formula & symmetry & system & theory & calculated minimum direct band gap [eV] \\
\hline
AsInS2Te & Imm2 & on the lattice of ScInS2Te & HSE06 & 1.061 \\
InGaAlN3 & P3m1, no. 156 & - & SCAN & 1.087 \\
ordered Si2.5Ge0.5N4 & Pm, no. 6 & (001) biaxial strain, ε = +3% & TPSS & 4.003 \\
ordered GaSe0.5S0.5 & R3m, no. 160 & pressurized to 1.5 GPa & HSE06@PBE & 1.875 \\
Sr2TiSnO6 & P4/mmm, no. 123 & - & WC & 2.336 \\
ordered SrZr0.5Ti0.5O3 & Fm-3m, no. 225 & (111) biaxial strain, ε = +1% & PBE & 2.349 \\
ordered In0.5Ga0.5Se0.5Te0.5 & P3m1, no. 156 & under +5.4% shear between [11-20] and [1-100] & optB88-vdW & 0.246 \\
BeSc2P2S & P-6m2, no. 187 & pressurized to 3 GPa & revPBE & 1.064 \\
Al3B5As8 & Pmm2 & - & r2SCAN & 1.165 \\
GeSi2O6 & C2, no. 5 & - & optB88-vdW & 4.869 \\
Sn2GeSiO8 & P2/m & +3% biaxial strain in the (001) plane & revPBE+D3(BJ) & 0.904 \\
HfZrSnO6 & P3m1, no. 156 & pressurized to 15 GPa & GW (G₀W₀@PBE) & 4.565 \\